Calculated properties

1. Tl$_4$O$_3$, isolated sheet, in-plane strain: +1%, biaxial: vdW-DF-cx electron affinity 3.46 eV
2. SbInSe$_2$Te, isolated sheet: PBE (remark: doubtful) electron affinity 3.95 eV
3. As$_2$Te$_3$, isolated sheet: PBE0@PBE electron affinity 3.68 eV
4. ZrSSe, isolated sheet, in-plane strain: +2%, biaxial: LDA (remark: doubtful) electron affinity 5.14 eV
5. Re2Mo2S5Se3, sheet: rSCAN (remark: doubtful) electron affinity 4.35 eV
6. Bi5SbSeTe8, sheet, +2% biaxial strain in its plane: MS2 electron affinity 4.78 eV
7. PtSSe, isolated sheet: PBEsol (remark: doubtful) electron affinity 4.85 eV
8. PtSe$_2$, isolated sheet: PBE+SOC electron affinity 4.35 eV